TiSi2 (Strukturbericht C54), (131) twin boundary, Ru on Ti site (boundary solute density of one atom per 0.73 nm², a, b and c assigned from shortest to longest axis) was studied in r²SCAN (remark: not checked against measurements), where its lowest segregation energy, referenced to a substitutional site in bulk TiSi2 (negative values favour segregation) equals -0.26 eV.